Simulation summary

formula & symmetry & system & theory & remark & result \\
\hline
diamond cubic silicon & Fd-3m & substitutional Al adjacent to substitutional Zn, charge 0, spin 1/2, about Cs symmetry, nucleus: Si with 4 Si at 2.35 to 2.36 Å, 3.8 Å from the atom with the most spin, mean of 2 alike & r2SCAN on HSE06 geometries & the cell is far too small for this state & Voronoi spin population of the atom 0.021 electrons \\
a-Ta$_{2}$O$_{5}$ (4.7 OH/nm²) & - & reaction MoCl5 → MoCl4* + Cl* at a full inhibitor layer of aniline (bound by aniline + OH* → C6H6N* + H2O; 3.9 per nm²), less one molecule per cell,, simulation cell cross-section 1.27 nm² & optB88-vdW//r2SCAN+rVV10 & not checked against measurements; a product has no bond to the surface, and might desorb; one patch of a glass that a learned potential made; the slab has a lower form & ΔE$_{rxn}$ (separated reactants → adsorbed products) -0.96 eV \\